Calculated properties

compound	symmetry	case	method	remark	result
non-crystalline Ga-Zn oxide of metal composition Ga:Zn = 2:1	-	O atom (bonded to 2 Ga and 2 Zn; 2.74 Å from the defect) at an O vacancy holding one H (charge -1; as H on metal; the missing O was bonded to 3 Ga; nearest metals Ga at 1.5 Å, Ga at 1.7 Å, Ga at 2.1 Å, Zn at 3.6 Å and Ga at 3.6 Å)	HSE06 on r²SCAN geometries	such values missed their lab check; a learned potential made the glass; metals trap two of the electrons	¹⁷O QCC (C_Q) 3.10 MHz
a-InGaZnO (In:Ga:Zn = 2:3:1)	-	In atom (bonded to 6 O; 3.48 Å from the defect) at interstitial H (charge -1; as a hydroxyl; nearest metals Ga at 2.6 Å, Ga at 2.6 Å, Ga at 2.8 Å, Ga at 3.4 Å and Zn at 3.4 Å)	LAK on r²SCAN geometries	such values missed their lab check, which had only other elements; a learned potential made the glass; it may ionize in a larger cell; metals trap two of the electrons, and in HSE06 such forms are almost never as stable as charge +1	indium-115 quadrupolar coupling C_Q 205 MHz
bare Al(111) surface	-	ordered monolayer of the phosphonic acid C10H6F17O3P (R-PO(OH)2 → RPO3* + H2, R = 1H,1H,2H,2H-perfluorodecyl), areal density 2.9 nm⁻², 1-molecule supercell	rev-vdW-DF2	not checked against measurements; a thicker slab binds a little more weakly	grafting energy per molecule from the vapour onto the ungrafted surface (favourable when negative) -3.93 eV; energy change per unit area on reaction of the gas with the uncoated surface (negative if energy is released) -11.4 eV/nm²
interstitial-type O defect near the boundary of non-crystalline Al$_{2}$O$_{3}$ on non-crystalline SiO$_{2}$	-	depth 3.4 Å in amorphous Al$_{2}$O$_{3}$ measured from interface 1, bonds to 1 O and 1 Si in the +1 charge state and to 2 Si in the -2 state	DFT (r2SCAN)	one site in one model; shallow levels aren't counted; includes a wider rearrangement of the stack; the defect moves or rebonds away from this site	stable charge state at the a-Al$_{2}$O$_{3}$ VBM 0.00 e; stable charge q with the Fermi energy at the amorphous Al$_{2}$O$_{3}$ conduction-band edge -2 e
Ti diffusion along the Σ7 (21-30)[0001] symmetric tilt grain boundary in hcp Ru	-	-	DFT (PBEsol)	the same calculation in r2SCAN missed its lab check	solute segregation energy from the preferred site in bulk ruthenium (negative for binding) -1.03 eV
cubic BAs (boron arsenide)	F$\bar{4}$3m	uniaxial strain ε$_{zz}$, z ⊥ (100), ε$_{xx}$ = ε$_{yy}$ = ε$_{xy}$ = 0	DFT (r2SCAN)	-	volume strain ε$_{V}$ in tension at ε = 1.2% 1.2 %; volume strain ε$_{V}$ in tension at ε = 3% 3.0 %; volume strain ε$_{V}$ in tension at ε = 6% 6.0 %; volume strain ε$_{V}$ in tension at ε = 9% 9.0 %; volume strain ε$_{V}$ in tension at ε = 12% 12.0 %; volume strain ε$_{V}$ in tension at ε = 15% 15.0 %
H$_{3}$O⁺-mediated hydrolysis of the Si–O bond of SiH$_{3}$-OH in water	-	3 additional explicit H₂O, etchant at 1 mol L⁻¹, associative reaction path	ωB97M-V/SMD//B3LYP-D4	this method missed its lab check; probably too high, as the hydronium must stay beside the bond	electronic energy of the entrance-channel complex relative to the separated-reactant asymptote -24.4 kJ/mol; ΔE$_{el}$(separated reactants → TS1, Si–O formation + H transfer) 2.4 kJ/mol; electronic energy of the adduct intermediate relative to the separated reactants -11.6 kJ/mol; relative electronic energy of transition state 2 (Si-O scission and H transfer, separated reactants as zero) -2.2 kJ/mol; electronic energy ΔE of the product complex referenced to the free reactants -24.8 kJ/mol
(10$\bar{1}$0) α-quartz SiO$_{2}$ bearing 7.6 vicinal OH groups per nm²	-	etch step (*O)3SiF + HF(g) + NH3(g) → (*O)2SiF2 + *OH + NH3(g) (HF breaking the Si-O back bond, with NH3 as the proton's relay), periodic slab with a lateral area of 1.31 nm²	RPBE//r²SCAN+rVV10	r2SCAN+rVV10 missed its lab check on barriers; a higher saddle may lie on the way; the reference surface relaxed to a lower form	E$_{TS}$ (relative to separated reactants) 0.92 eV; reverse activation energy relative to the adsorbed products 0.17 eV
monoclinic hafnium oxide	-	Br-for-O substitution, charge +2, spin 1/2, on the O site with 3 Hf at a mean 2.08 Å, about C1 symmetry, nucleus: O with 3 Hf at 2.04 to 2.15 Å, 2.64 Å from the atom with the most spin	r²SCAN on HSE06 geometries	this charge is never the stable one	¹⁷O nuclear quadrupole coupling e²Qq/h -0.76 MHz; N↑ − N↓ in the atom's Voronoi cell 0.043 electrons
4-atom iridium cluster supported on fluorinated α-Al$_{2}$O$_{3}$(0001) at a bridging fluorine coverage of 15.3 nm⁻²	-	energetically preferred 3D or upright adsorption geometry	r²SCAN+rVV10	-	minimum Ir–Ir distance within the cluster 2.28 Å; shortest interatomic distance to F in the surface 2.50 Å; Bader net charge on the supported cluster (positive = electron-deficient) 0.03 e; cluster-projected net spin moment, Hirshfeld scheme 5.9 μB; binding energy of the cluster to the surface, relative to the free cluster in the same frozen geometry (positive if bound) 0.53 eV
amorphous InGaZnO4 of low density (5.53 g/cm³)	-	O atom (neighbours Ga at 1.89 Å (which has 4 O), Zn at 1.93 Å (4 O), Zn at 1.96 Å (4 O); 2.8 Å from the defect) at an O vacancy holding one H (charge -1; as H on metal; the missing O was bonded to 1 Ga and 2 Zn; nearest metals Zn at 1.2 Å, Zn at 1.8 Å, Ga at 1.9 Å, Zn at 3.3 Å and Ga at 3.8 Å)	HSE06 on r²SCAN geometries	such values missed their lab check; a learned potential made the glass; it may ionize in a larger cell; metals trap two of the electrons, and in HSE06 such forms are almost never as stable as charge +1	¹⁷O QCC (C_Q) 3.51 MHz; η$_{Q}$ 0.70
bare β-Si3N4(10-10)	-	recoil ejection of N from the surface, kick along the outward normal to the N atom, which has 3 N-Si bonds to the surface and lies 0.02 Å below the highest atom, 1.32 nm² cell at 0 K	HSE06 on r²SCAN geometries	not checked against measurements	energy required to fully detach neutral N without re-optimisation of any atomic positions 9.91 eV
polar o-ZrO$_{2}$ with 12.5% of the cations replaced by Y and 3.12% of the O sites left vacant as compensation	-	(001)-oriented film, ε = -2% (biaxial), one Zr$_{28}$Y$_{4}$O$_{62}$ special quasirandom structure, monodomain, x1 along the long cell axis, x3 along P referenced to fluorite	r²SCAN+rVV10	a more distorted form of the stress-free polar phase is lower; linear only in small strains; functionals disagree widely	clamped-ion contribution to the piezoelectric constant e33 0.56 C/m2; internal-strain contribution to the piezoelectric constant e33 0.17 C/m2
aqueous cleavage of the Si-O bond of Si(OH)-O at a bridgehead of the cage Si(OSiH2O)3SiH (a cluster model of SiO2) by water (helped by H3PO4)	-	3 additional explicit H₂O, etchant at 1 mol L⁻¹, associative reaction path	LC-ωPBE-D3(BJ)/SMD//B3LYP-D4	this method missed its lab check	Gibbs free energy barrier at 25 °C (largest rise from the reactants or any preceding minimum) 83.2 kJ/mol; common logarithm of the transition-state theory (TST) rate per bond per second in 1 molar etchant at 25 °C -1.8
Pca2₁ ZrO$_{2}$ with an uncompensated oxygen-vacancy concentration of 3.12% of the O sublattice	-	constrained to polar-phase (111) (ε$_{biaxial}$ = -2%), own most stable orientation, Zr$_{32}$O$_{62}$ per cell	DFT-LDA	not checked against measurements	pseudocubic lattice parameter, shortest axis 4.971 Å; intermediate edge length of the pseudocubic cell 4.981 Å; max(a$_{pc}$, b$_{pc}$, c$_{pc}$) 5.164 Å
cubic Nb (niobium)	Im$\bar{3}$m	H-O interstitial pair, separated by 3.41 Å, 1 host atom adjacent to both, 4 Nb around H, 6 Nb around O, 108-site supercell	DFT (r2SCAN)	-	V$_{rel}$(pair) − ΣV_rel(isolated defects) -0.2 Å³; max. displacement of a matrix atom 0.41 Å; q$_{Bader}$(H) -0.67 e; closest H-Nb contact 1.91 Å; q$_{Bader}$(O) -1.38 e; closest O-Nb contact 2.05 Å
the aqueous equilibrium [Hg(C3H4N2)(H2O)5]²⁺ ⇌ [Hg(C3H4N2)(OH)(H2O)2]⁺ + 2 H2O + H⁺	-	ligand, in any protonation state: imidazole	r²SCAN-D4/SMD//B3LYP-D4 with 12 explicit outer waters	the same calculation in ωB97M-V/SMD missed its lab check; the method's mean absolute error on like measurements is 2.6 log units	pKa value at 25 °C 0.0
rhombohedral Bi$_{3}$SbTe$_{6}$	R$\bar{3}$m	interstitial Si atom, ordered alloy	r²SCAN+rVV10	-	Bader charge of the Si atom in charge state +4 0.89 e; Bader charge of the Si atom in charge state +2 0.49 e
the reaction HCOOH* → HCO* + OH* on Mo(321) precovered with 3.6 N(CH3)2 per nm²	-	1.11 nm² cell	RPBE//rev-vdW-DF2	only an estimate, as no saddle converged	activation energy (E$_{a}$) relative to the adsorbed reactant state 0.14 eV; reverse activation barrier from the separately adsorbed products 1.75 eV; difference in gas-referenced transition-state energy between the covered and clean surfaces (covered − clean) 0.57 eV
reaction (MeCp)* → cyclo[C(CH2)CHCHCHCH]* + H* on Si-terminated HfSi(210) (axes b < c < a)	-	-	optB88-vdW//rev-vdW-DF2	not checked against measurements	reaction energy at infinite separation of the adsorbed species 0.34 eV
thermal ALD TiSi$_{2}$ from Ti(C$_{6}$H$_{6}$)$_{2}$ + SiH$_{2}$I$_{2}$ (in that order) on Si/Ti-terminated C54-TiSi$_{2}$(131), a < b < c convention	-	doses: 10 Pa for 2 s then 100 Pa for 10 s, with 5 s purges	a mean-field microkinetic model on r²SCAN+rVV10//rev-vdW-DF2 (worse than guessing on published processes)	this model missed its lab check; the model has no sink for the precursor's carbon, so any that stays limits growth; saturation is unsure, as dense layers rebuild the surface; no growth of TiSi2, with solid SiC favoured; that may be false, as this functional puts deposition too far uphill	net per-cycle Si growth at 100 °C 0.00 atoms/nm²; net per-cycle Ti growth at 100 °C 0.00 atoms/nm²; net per-cycle Si growth at 200 °C 0.00 atoms/nm²; net per-cycle Ti growth at 200 °C 0.00 atoms/nm²; net per-cycle Si growth at 300 °C 0.00 atoms/nm²; net per-cycle Ti growth at 300 °C 0.00 atoms/nm²
thermal ALD cycle WCl$_{6}$ / purge / HCHO / purge for W on W(110)	-	doses: 10 Pa for 2 s then 100 Pa for 10 s, with 5 s purges	a mean-field microkinetic model on optB88-vdW//rev-vdW-DF2 (worse than guessing on published processes)	this model missed its lab check; saturation is unsure, as dense layers rebuild the surface; no growth of W, with solid WCl4 favoured; that may be false, as this functional puts deposition too far uphill	net per-cycle W growth at 100 °C 0.00 atoms/nm²
an extra Ni atom in borophosphosilicate glass with three B and two P to 14 Si	-	charge +2, Fermi level at mid-gap, mean over cells' lowest sites	DD-PBE0 on r²SCAN geometries	not checked against measurements; the glass is a bond-switching model	solution energy (atomic Ni reference) -2.56 eV
Si(100)-(2×1), with one F on each dimer atom	-	surface Si atom (bonded to 3 Si, and to N of the adsorbate; 1.4 Å below the adsorbate-free surface's top heavy atom; one of 2 alike) beside reacted Zr(NMe2)4 (split into C4H12F2N2Zr (with F2 from the slab, with no bond to the surface) and 2 × C2H6N (on Si)), coverage 0.85 per nm²	r²SCAN on r²SCAN+rVV10 geometries	other products may be lower	Q$_{Bader}$ of Si (ground state) 0.90 e; Q$_{Bader}$ of Si (final state, incl. core-hole charge) -0.32 e